{"compound": "MoBr4(ads) on the mixed Mo–Si termination of tetragonal MoSi2(110)", "method": "optB88-vdW//rev-vdW-DF2", "remark": "the same calculation in rev-vdW-DF2 missed its lab check on binding energies", "Gibbs adsorption energy within the harmonic approximation at 200 °C and 10 Pa [eV]": -3.84, "Gibbs adsorption energy within the harmonic approximation at 300 °C and 10 Pa [eV]": -3.54, "Gibbs adsorption energy within the harmonic approximation at 400 °C and 10 Pa [eV]": -3.25}
{"compound": "oxygen interstitial (O_i) in amorphous Ga-Zn oxide with Ga:Zn = 2:1", "system": "at a site where it rests at charge 0 as a peroxide ion, with O bonded to Zn at 1.94 Å, Ga at 2.20 Å, and O bonded to Ga at 1.90 Å, Zn at 2.00 Å", "method": "DFT-r2SCAN", "remark": "a learned potential made the glass; not checked against measurements, and a related check on crystals missed; a single hole may be bound too weakly; one site in one model", "(0/1−) level's depth below the conduction band minimum [eV]": 0.80, "(1−/2−) level's depth below the conduction band minimum [eV]": 1.32, "(0/1−) level relative to the valence band maximum [eV]": 1.24, "(1−/2−) level relative to the valence band maximum [eV]": 0.72}
{"compound": "InGaZnO4", "space_group": "P2/m", "system": "Ti on Ga's site, Ga and Zn ordered in rows, charge +1", "method": "DFT-r2SCAN", "remark": "such values missed their lab check", "initial-state O 1s BE shift vs. pristine bulk (one atom, 1.8 Å from defect center) [eV]": 0.67, "initial-state O 1s BE shift vs. pristine bulk (one atom at 1.9 Å from the defect center, lower-valued of 2 distinct environments there) [eV]": 0.51, "oxygen 1s initial-state chemical shift in binding energy, referenced to the perfect lattice and averaged over the 2 atoms in the higher-valued of 2 distinct sets lying 1.9 Å from the centre of the defect [eV]": 0.65, "initial-state O 1s BE shift vs. pristine bulk (one atom, 2.2 Å from defect center) [eV]": 0.64, "initial-state E_B(defective) − E_B(pristine) for O 1s, averaged over 2 atoms 3.9 Å from the defect center [eV]": 0.49}
{"compound": "Sr2Bi3", "space_group": "Pnna", "system": "r2SCAN structure, axes c < b < a", "method": "DFT-PBEsol", "remark": "without dispersion, so weakly bound layers or chains may lie too far apart", "a-axis ρ₀λ figure of merit in the constant-mean-free-path approximation [×10⁻¹⁶ Ω m²]": 116, "(ρ₀λ)_b, constant mean free path [×10⁻¹⁶ Ω m²]": 30.2, "ρλ along the c axis at constant λ [×10⁻¹⁶ Ω m²]": 33.9, "ρλ product (constant mean free path, from the direction-averaged conductivity) [×10⁻¹⁶ Ω m²]": 42.1}